Calculated properties

| Crystal | Case | Theory | Remark | Result |
|---|---|---|---|---|
| fluorinated (001) surface of monoclinic HfO2 with a bridging F coverage of 7.6 nm⁻² | C atom (bonded to 2 C and N) of intact adsorbed aniline, areal coverage of 0.95 per square nanometer | PBEsol ΔSCF on r2SCAN+rVV10 geometries | not checked against measurements; one of several forms of this termination; the surface is metastable, as it has a lower form | C 1s CLS (ref. C bonded to N and 2 C in gaseous aniline) -0.01 eV |
| α-cristobalite SiO2(101) with 2.4 OSiMe3 and 2.4 OH per nm² | C atom (in a molecule with no bond to the surface; bonded to 2 H and 2 C; one of 2 alike) of intact adsorbed butanal, coverage 0.61 per nm² | HSE06 ΔSCF on r2SCAN+rVV10 geometries | not checked against measurements; one of several forms of this termination; at best metastable, as a reacted form is lower | core-level C 1s binding-energy shift (relative to C bonded to 2 H and 2 C in gaseous butanal, a mean over 2 such atoms) -0.90 eV |
| bare β-Si3N4(0001) | C atom (bonded to H and C, and to Si of the surface) of intact adsorbed dicobalt hexacarbonyl tert-butylacetylene, coverage 0.67 per nm² | PBEsol ΔSCF on r2SCAN+rVV10 geometries | not checked against measurements; the surface is metastable, as it has a lower form; partly dissociated, with a bond stretched by over 18%; at best metastable, as a reacted form is lower; a bond of the surface opens | core-level C 1s binding-energy shift (relative to C bonded to H, C and 2 Co in gaseous CCTBA) -2.35 eV |
| Al2O3 (amorphous, 7.2 surface OH per nm²) | C atom (bonded to 2 H and 2 C; one of 2 alike) of intact adsorbed BuOH, areal coverage of 0.90 per square nanometer | HSE06 ΔSCF on r2SCAN+rVV10 geometries | not checked against measurements; one small patch, and a learned potential made the glass; the surface is metastable, as it has a lower form | core-level C 1s binding-energy shift (relative to C bonded to 2 H and 2 C in gaseous BuOH, a mean over 2 such atoms) -0.05 eV |
| adsorbate-free Mo (110) facet | C atom (in C2H6FSi; bonded to 3 H and Si) of reacted SiMe3F (split into C2H6FSi (on Mo) and CH3 (on Mo)), areal coverage of 0.89 per square nanometer | RPBE ΔSCF on r2SCAN+rVV10 geometries | not checked against measurements; other products may be lower | core-level C 1s binding-energy shift (relative to C bonded to 3 H and Si in gaseous SiMe3F, after adding the adsorbate-free surface's work function) -1.31 eV |
| 4H-SiC | Sc–H complex (Sc_Si–H_i), 4H polytype, charge 0, on the Si site with 4 C at 1.88 to 1.89 Å, atom: C with 1 H at 1.08 Å, 3 Si at 1.90 to 1.91 Å and 1 Sc at 2.16 Å, 1.1 Å from the defect | PBEsol ΔSCF on r2SCAN geometries | such values missed their lab check; it made C-H's shift too negative | carbon 1s core-electron binding energy minus its value at the same site in the defect-free lattice 0.52 eV; ΔEB(C 1s) relative to the perfect-crystal C site average 0.49 eV |
| (111) face of silicon whose topmost atoms each carry a single fluorine atom | C atom (bonded to H, N and C; one of 2 alike) of intact adsorbed pyridine, areal coverage of 0.87 per square nanometer | r2SCAN ΔSCF on r2SCAN+rVV10 geometries | not checked against measurements; an idealized termination; less sure, as electrons probably drifted into a level that the hole pulls down | C 1s XPS binding-energy shift relative to C bonded to H, N and C in gaseous C5H5N 1.11 eV; final-state (screening) part of the C 1s shift (relative to C bonded to H, N and C in gaseous pyridine) -1.92 eV |
| InGaZnO4 (amorphous, 6.9 surface OH per nm²) | C atom (bonded to 3 H and N; one of 8 alike) of intact adsorbed Ti(NMe2)4, areal coverage of 0.86 per square nanometer | PBEsol ΔSCF on r2SCAN+rVV10 geometries | not checked against measurements; one small patch, and a learned potential made the glass; the surface is metastable, as it has a lower form | ΔBE(C 1s) referenced to C with 3 H neighbors and one N neighbor in gaseous Ti(NMe2)4, 8-atom average -0.41 eV |
| nitrided SiO2 layer on the basal faces of 4H-SiC | C atom (bonded to 4 Si at 1.83 to 1.90 Å; 2.2 Å from the defect's centre; 4.0 Å into the 4H-SiC from the interface at the Si face (0001) of 4H-SiC) at interstitial H (charge -1; 2.5 Å into the 4H-SiC from the interface at the Si face (0001) of 4H-SiC) in a stack | PBEsol ΔSCF on HSE06 geometries | atoms' shifts narrowly missed their lab check; one small model of the interface | C 1s core-level shift relative to the same atom in the defect-free structure -0.68 eV; C 1s initial-state shift referenced to the same atom without the defect -0.68 eV; final-state term of ΔEB(C 1s) relative to the same atom in the defect-free model 0.00 eV |
| W(110)-(2×1)-O (θ = 1/2, 3-fold hollow sites) | C atom (in CH3; bonded to 3 H, and to 3 W of the surface) of the adsorbed product of the step InMe3 → InMe2* + Me*, areal coverage of 0.88 per square nanometer | PBEsol ΔSCF on r2SCAN+rVV10 geometries | not checked against measurements; the product may have lower forms | chemical shift ΔEb of the C 1s core level, vacuum-referenced by adding the adsorbate-free surface's work function, relative to C bound to 3 H and In in an isolated In(CH3)3 molecule -0.26 eV |
| adsorbate-free Ru (0001) facet | C atom (bonded to H and 2 C, and to Ru of the surface; one of 3 alike) of intact adsorbed ZrCp(NMe2)3, areal coverage of 0.99 per square nanometer | RPBE ΔSCF on r2SCAN+rVV10 geometries | not checked against measurements; partly dissociated, with a bond stretched by over 18% | core-level C 1s binding-energy shift (relative to C bonded to H, 2 C and Zr in gaseous ZrCp(NMe2)3, after adding the adsorbate-free surface's work function) -0.67 eV |
| bare GaAs (110) substrate | C atom (in C2H6Al; bonded to 3 H and Al; C-Al 1.95 Å) of the adsorbed product of the step AlMe3 → AlMe2* + Me*, areal coverage of 0.74 per square nanometer | r2SCAN ΔSCF on r2SCAN+rVV10 geometries | not checked against measurements; the product may have lower forms | C 1s CLS (reference: C bonded to 3 H and Al in TMAl gas) -1.14 eV; C 1s core-level shift in the initial-state approximation, referenced to C bonded to 3 H and Al in gaseous Al(CH3)3 0.51 eV; final-state (screening) contribution to the C 1s core-level shift relative to C bonded to 3 H and Al in gaseous AlMe3 -1.65 eV |